Calculated properties

Q: What does r2SCAN give for Pca2₁ HfO₂ with 6.25% Fe on cation sites, compensated by vacancies on 1.56% of O sites (stress-free, one Hf₃₀Fe₂O₆₃ SQS, monodomain, 1 = long axis, 3 = polarization direction with fluorite as the nonpolar reference) (remark: not checked against measurements)?
A: The stress-form piezoelectric constant (e33) is -1.56 C m⁻², the stress-form piezoelectric constant (e31) is -2.45 C m⁻², the stress-form piezoelectric constant (e32) is -1.76 C m⁻², the stress-form piezoelectric constant (e15) is -0.38 C m⁻² and the stress-form piezoelectric constant (e24) is 0.56 C m⁻².